Calculated properties

r2SCAN run on zinc telluride (ZnTe), Mn hopping between interstitial positions, 2+ charge state, unpaired electrons: 5 (remark: this method missed its lab check) finished: migration barrier (in all three dimensions) = 0.50 eV
r2SCAN run on NdN in Fm-3m, (210) surface, ending in NdN over NdN finished: surface energy = 1.27 J/m²
r²SCAN+U run on monoclinic potassium chromium trifluoride (KCrF3) in C2/m, #12, (010) slab, half a plane of K termination above F finished: surface energy = 0.43 J/m²
HSE06 run on rutile tin dioxide, O-site C (C_O) finished: net spin moment (charge +2) = 0 μB, net spin moment (charge -1) = 1 μB
r²SCAN with HSE06 band edges run on SrZn2As2 in P-3m1, As vacancy (remark: further charges may be stable) finished: transition level above valence band (+1/-1) = 0.83 eV, transition level below conduction band (+1/-1) = 0.31 eV, transition level above valence band (-1/-2) = 0.84 eV, transition level below conduction band (-1/-2) = 0.31 eV
r²SCAN with HSE06 band edges run on K3NaTh2O6 in C2/c, F on O's site, site 8f at 0.15 0.27 0.65, in the growth that favours it most (remark: further charges may be stable) finished: formation energy with Fermi level in mid gap = 0.20 eV
r²SCAN with HSE06 band edges run on monoclinic InGa7N8 in Cm, #8, N-on-In antisite defect (N_In) finished: transition level above valence band (+2/+1) = 0.62 eV, transition level below conduction band (+2/+1) = 2.07 eV, transition level above valence band (+1/0) = 1.90 eV, transition level below conduction band (+1/0) = 0.79 eV
r²SCAN+rVV10 run on monoclinic BaBi2 in P21/m, #11, (10-2) slab, Bi termination above BaBi finished: outer atoms move out from slab middle (Bi) = 0.03 Å
r2SCAN run on orthorhombic LaAgAl in Pnma, #62, neutral La-site vacancy (V_La), La-rich limit finished: unrelaxed formation energy = 2.95 eV, change of net moment = 0.0 μB
r2SCAN run on cubic Ba2YbReO6 in Fm-3m, #225, (111) slab, Yb termination above BaO3 finished: work function = 2.44 eV
HSE06 run on triclinic Ca2Co3O8 in P-1, #2, (001) slab, Ca termination above 4 O, from the bulk band edges finished: electron affinity = 1.16 eV
HSE06 run on Sb2OSe2 in C2/m finished: calculated layer band gap = 2.22 eV